Q: What does r²SCAN50+SOC give for Cd2 Cs3 O8 Ti2 Tl1 (No. 81) (remark: doubtful: it includes the strain energy of another functional's geometry)?
A: The energy of mixing from Cs2CdTiO4 and Tl2CdTiO4 in the I-4 structure is 2.392 meV/atom.